Calculated properties

HISS run on Cd3Hg3Se5Te (space group P3m1), ε_biax = -1.5% in the (10-10) plane finished: calculated E_gap = 0.28 eV
HISS run on LuSBr (space group Pmmn), lattice parameters set to TbSBr values finished: calculated E_gap = 4.50 eV
GW (G0W0 from PBE) run on ordered MgSe0.25Te0.75 (space group I-42m), ε_biax = -0.8% in the (001) plane finished: calculated E_gap = 3.54 eV
mBJ run on Al3InS6 (space group Cm) finished: calculated E_gap = 3.41 eV
HSE06 hybrid DFT run on MgTe (space group P42/mnm) finished: calculated E_gap = 3.28 eV [experiment: MgTe (phase not stated): band gap = 3.6 eV]
HISS run on WAlO4 (space group Cmmm), -4.5% uniaxial strain along [001] finished: calculated E_gap = 0.00 eV
LDA+U run on AuAgF6 (space group R-3) finished: calculated E_gap = 0.64 eV
DD-PBE0 run on ordered Ge0.5Si0.5O2 (space group Cmmm) finished: calculated E_gap = 6.10 eV